r2SCAN+rVV10 gives Ca₂SnS₄ (#62) an E_f of -1.6 eV per atom.
r2SCAN predicts that Cu₂ZnSiSe₂S₂ (#5) (temperature: 300 K) has a percentage ratio of third-order to harmonic forces under classical thermal sampling of 20, a four-phonon percentage of the total scattering rate of heat-carrying phonons of 11 and a tunnelling contribution as a percentage of thermal conductivity of 2.
HSE06 gives Sn₂OF₅ (#12) an electronic contribution to the dielectric constant of 2.73, a refractive index (RI) of 1.65, an optical birefringence of 0.066, a normal-incidence reflectivity from ε∞ of 0.061 and an electronic polarizability of 10.0 Å³ per formula unit.
r2SCAN gives alpha-silver antimony sulfide (#15) a powder d_eff of 0.00 pm/V and a largest nonlinear optical coefficient d with fundamental and second harmonic polarised in the same direction of 0.00 pm/V.
r2SCAN+rVV10 predicts that FeNbS5 (P21/m) (at 600 K) has a frequency ω at which the normalized cumulative κL of 100 nm grains reaches 50% of 65 1/cm and a frequency ω at which the normalized cumulative κL of 100 nm grains reaches 90% of 210 1/cm.
r2SCAN+rVV10 predicts that SiCl₃ (#12) has a volume per atom of 28 A^3/atom.
r2SCAN predicts that CuMgPu2O8 (Cmmm) (remark: has imaginary modes; without LO-TO splitting) has a highest-frequency Γ mode without LO–TO splitting of 698 1/cm.
r2SCAN gives BaPbF6 (R-3) (remark: without LO-TO splitting) a highest-frequency Γ mode without LO–TO splitting of 513 1/cm.
r2SCAN + spin-orbit coupling predicts that holes in Ba₄OBr₆ (#186) (remark: The holes are so heavy that they may hop rather than move in bands, which the calculation assumes) has a S (600 K, doping 1e+18 cm⁻³) of 790 uV/K, a S (600 K, doping 1e+19 cm⁻³) of 591 uV/K, a S (600 K, doping 1e+20 cm⁻³) of 393 uV/K and a S (600 K, doping 1e+21 cm⁻³) of 193 uV/K.
HSE06 + spin-orbit coupling predicts that holes in Ca₃Ge₂P₄ (#14) has a S (900 K, doping 1e+18 cm⁻³) of 585 uV/K, a S (900 K, doping 1e+19 cm⁻³) of 389 uV/K, a S (900 K, doping 1e+20 cm⁻³) of 203 uV/K and a S (900 K, doping 1e+21 cm⁻³) of 89 uV/K.
HSE06 + spin-orbit coupling gives holes in Sn₃TeS₈ (#166) a maximum power factor per unit relaxation time (PF/τ) at room temperature of 23 ×10¹⁰ W/(m K² s), a maximum power factor per unit relaxation time (PF/τ) at 600 K of 40 ×10¹⁰ W/(m K² s) and a maximum power factor per unit relaxation time (PF/τ) at 900 K of 51 ×10¹⁰ W/(m K² s).
HSE06 + spin-orbit coupling predicts that electrons in Ba₆SrZr(BO₃)₆ (#148) (remark: The electrons are so heavy that they may hop rather than move in bands, which the calculation assumes) has a S (600 K, doping 1e+18 cm⁻³) of -800 uV/K, a S (600 K, doping 1e+19 cm⁻³) of -602 uV/K, a S (600 K, doping 1e+20 cm⁻³) of -403 uV/K and a S (600 K, doping 1e+21 cm⁻³) of -203 uV/K.